HSE06 hybrid DFT run on Nb1 O11 Pb1 Ta1 V2 (#160), -1% equibiaxial strain in (0001) finished: theoretical minimum direct band gap = 3.851 eV
DFT (PBEsol) run on Mg2In3MnS8 (R-3m) finished: theoretical band-gap energy = 0.00 eV
r2SCAN+D3(BJ) run on GeI3F (Pnma), at 4.5 GPa finished: unit-cell edge length a = 8.415 Å, b-axis lattice constant = 10.62 Å, c-axis length = 6.612 Å, ρ_calc = 5.307 g/cm3, average nearest-neighbor distance ⟨d_NN⟩ = 2.180 Å, mean first-shell distance at the Ge site = 1.744 Å
TASK run on PbZn2Se2Te (P3m1) finished: electron effective mass m* = 0.90 mₑ
r2SCAN meta-GGA run on Pd2NiGa (P4/mmm) finished: bulk modulus B_0 = 183 GPa
AM05 run on Ni3 Se1 (#63), lattice fixed to that of Pd₃Se finished: theoretical band-gap energy = 0.00 eV
DD-RSH-CAM run on C₇H₃ClN₂O₂ (#2), under uniaxial strain of +1.6% in the [010] direction, other dimensions fixed finished: theoretical band-gap energy = 5.85 eV
HISS run on Hf5 Se4 (#87) finished: theoretical band-gap energy = 0.00 eV
LDA+SOC run on Fe2 Ga1 (#164) finished: density of states N(E) averaged over approximately E_F ± 0.2 eV = 0.635 states/eV per atom, largest single-site spin moment (m_max) = 2.183 μB, largest absolute orbital contribution to an atom's magnetic moment = 0.053 μB
r2SCAN meta-GGA run on Cu2Ga4S6IBr (P1), at 4.5 GPa (remark: doubtful) finished: hole eff. mass (directional harmonic avg.) = 1.101 mₑ
PET-MAD-S 1.6 (machine-learned potential) run on Al1 Ga6 P6 Sb1 (#160) finished: elastic stiffness coefficient c44 = 40.38 GPa, ν_VRH = 0.246, estimated Vickers hardness (empirical correlation) = 6.748 GPa, aggregate compressional wave velocity V_P = 5.637 km/s, transverse wave speed c_T in a polycrystalline solid = 3.270 km/s, Debye temperature from elastic wave velocities = 389.3 K
PET-OMat-S (machine-learned potential) run on TaNb3N4 (C2/m) finished: transverse wave speed c_T in a polycrystalline solid = 4.234 km/s, Debye temperature from elastic wave velocities = 633.3 K
EAM (force field) run on beta1-Cu₃Al (#225), uniaxial [111] strain of +0.5% finished: elastic strain energy = 0.205 meV per atom, stress along the uniaxial loading direction (positive for tension) = 1.118 GPa
DFT (PBEsol) run on Hf2 Ni1 Si2 (#12), (001) in-plane biaxial strain of +2.4%, no out-of-plane cell relaxation finished: theoretical band-gap energy = 0.00 eV
DFT (PBEsol) run on Hg1 Pb4 S3 Se2 (#139) finished: elastic stiffness coefficient c44 = 13.21 GPa, ν_VRH = 0.291, aggregate compressional wave velocity V_P = 3.206 km/s, transverse wave speed c_T in a polycrystalline solid = 1.742 km/s, Debye temperature from elastic wave velocities = 195.3 K
evGW0@r2SCAN run on Ga1 Hg2 Na1 S1 Se3 (#8) finished: theoretical band-gap energy = 1.24 eV
OFR2 run on SrCaAu2Ga2 (P-3m1), -2% uniaxial strain along [0001] finished: cell volume per atom = 22.3 Å³ per atom
PET-OMat-S (machine-learned potential) run on Co4RhNiAl6 (Imm2), -1% uniaxial strain along [001] finished: cell volume per atom = 12.0 Å³ per atom
mTASK run on Mo1 O8 Sr1 V2 (#12) finished: net spin moment = 0.17 μ_B/atom
HSE06 hybrid DFT run on Sb1 U1 (#194), B4-type starting model finished: formation enthalpy = -0.74 eV atom⁻¹; vs measured: Sb1 U1 (Fm-3m): formation enthalpy -139 kJ/mol (298.15 K, direct reaction calorimetry)
OFR2 run on Co1 Cr2 (#227), lattice fixed to that of Cr₂Ru finished: density of states N(E) averaged over approximately E_F ± 0.2 eV = 0.988 states/eV per atom, spin polarization near the Fermi level = 2.40 %, largest single-site spin moment (m_max) = 0.959 μB
DFT (PBEsol) run on Co1 O6 P1 Sr2 (#225) finished: unit-cell edge length a = 7.478 Å, ρ_calc = 5.737 g/cm3, average nearest-neighbor distance ⟨d_NN⟩ = 1.939 Å
r2SCAN meta-GGA run on C4 Mo1 Nb1 Si2 (#156), P3m1 chemical order, 40% hetero-pairs finished: cell volume per atom = 12.0 Å³ per atom
TASK run on Cu2 Se2 Sn1 Te1 (#44) (remark: doubtful: the gap is so narrow that the bands may be crossed or inverted) finished: theoretical minimum direct band gap = 0.119 eV
r2SCAN meta-GGA run on alpha-Mg, +3% equibiaxial strain in (0001) (remark: doubtful: the k-mesh, or the interpolation on it, may be too coarse) finished: c-axis length = 5.100 Å, ρ_calc = 1.713 g/cm3, average nearest-neighbor distance ⟨d_NN⟩ = 3.172 Å, shortest Mg nearest-neighbour distance = 3.172 Å, perpendicular strain ε_⊥ along the (0001) normal = -0.936 %; vs measured: unstrained Mg (hexagonal, P63/mmc): a = 3.203, c = 5.199 Å, density 1.7 g/cm³
AM05 run on Cu4 In7 Ni2 Sn1 (#6) (remark: doubtful: it includes the strain energy of another functional's geometry) finished: formation enthalpy = 0.09 eV atom⁻¹
BEEF-vdW run on FePtNi4 (C2/m) finished: density of states N(E) averaged over approximately E_F ± 0.2 eV = 0.810 states/eV per atom, spin polarization near the Fermi level = -60.45 %, largest single-site spin moment (m_max) = 2.853 μB
r2SCAN meta-GGA run on Co3 Ir3 Ta1 W1 (#38) finished: formation enthalpy = -0.29 eV atom⁻¹
HSE06 hybrid DFT run on Ni1 O2 Zn1 (#47) finished: largest single-site spin moment (m_max) = 1.701 μB
MS0 run on Co1 Si2 Ta1 Ti1 (#119) (remark: doubtful: it includes the strain energy of another functional's geometry) finished: formation enthalpy = -0.16 eV atom⁻¹
DFT (PBEsol) run on Ag2 Be1 Ge1 S4 (#121) finished: cell volume per atom = 19.2 Å³ per atom
DFT (PBEsol) run on Pb4 S7 Zn3 (#160) finished: cell volume per atom = 21.1 Å³ per atom